| Crystal | Space group | Case | Functional | Remark | Transverse orbital magnetoresistance Δρ/ρ (averaged over three axes, with field times mean free path at 100 T nm) [%] | Transverse orbital magnetoresistance Δρ/ρ (averaged over three axes, with field times mean free path at 1000 T nm) [%] | Longitudinal orbital magnetoresistance Δρ/ρ (averaged over three axes, with field times mean free path at 100 T nm) [%] | Longitudinal orbital magnetoresistance Δρ/ρ (averaged over three axes, with field times mean free path at 1000 T nm) [%] |
|---|---|---|---|---|---|---|---|---|
| Th3P4-type La₃Te₄ | - | DFT-r2SCAN optimised crystal structure | r2SCAN + Boltzmann transport with a constant mean free path | not checked against measurements; without dispersion, so weakly bound layers or chains may lie too far apart | 0.70 | 15 | 0.38 | 5.9 |
| Al₃Hf₂ | Fdd2, orthorhombic | crystal structure from r2SCAN, cell edges c, a, b in order of increasing length | HSE06 + Boltzmann transport with a constant mean free path | not checked against measurements | 1.6 | 43 | 0.55 | 16 |
| BaAg5 | P6/mmm | r2SCAN structure | r2SCAN+SOC + Boltzmann transport with a constant mean free path | not checked against measurements | 3.7 | 73 | 1.9 | 32 |
| Pb₃La₅As | P6₃/mcm, hexagonal | DFT-r2SCAN optimised crystal structure | HSE06 + Boltzmann transport with a constant mean free path | not checked against measurements; its Fermi surface is small, so slight doping could change this greatly; this method found a gap on its coarse mesh, which may be false | 10 | 320 | 2.8 | 19 |